* Mg2Sb2Se3SI2 in Cm: r2SCAN+SOC E_form -0.87 eV per atom
* K2Na2TiTe4 in C222, No. 21, biaxial ε∥ = -1%, (100) plane: PBEsol theoretical E_gap 1.09 eV